With PBEsol on HSE06 geometries, we obtain for the (Y_Zr–Ti_Zr) defect complex in monoclinic zirconium(IV) oxide (charge 0, spin 1/2, about C1 symmetry, nucleus: Y with 7 O at 2.16 to 2.47 Å, part of the defect, 4.61 Å from the atom with the most spin) (remark: a lower, rearranged state exists) a spin density integrated over the atom's Voronoi cell of 0.005 electrons.

Calculations on the (Ta_Hf–Sc_Hf) defect complex in ferroelectric orthorhombic hafnium(IV) oxide (charge -1, spin 1/2, about C1 symmetry, nucleus: Hf with 7 O at 2.04 to 2.25 Å, 3.51 Å from the atom with the most spin) with HSE06 (remark: the electron may be partly the host's own) yield a spin density integrated over the atom's Voronoi cell of 0.004 electrons and an atomic d spin population ρ_d (PAW sphere) of 0.003 electrons.

With r²SCAN on HSE06 geometries, we obtain for W on Hf's site next to interstitial O in HfZrO4 (Pc) (polar orthorhombic phase, Hf and Zr in alternate (001) planes, charge +1, spin 1/2, about C1 symmetry, nucleus: W with 7 O at 1.91 to 2.10 Å, part of the defect, 1.95 Å from the atom with the most spin) (remark: this charge is never the stable one) a spin density integrated over the atom's Voronoi cell of -0.027 electrons.

Calculations on an Ag_Si center in 4H-carborundum (4H polytype, charge 0, spin 3/2, on the hexagonal site of Si, about C3v symmetry, nucleus: Si with 4 C at 1.85 to 1.88 Å, 3.12 Å from the atom with the most spin, mean of 3 alike) with r²SCAN on HSE06 geometries yield a spin density integrated over the atom's Voronoi cell of 0.010 electrons.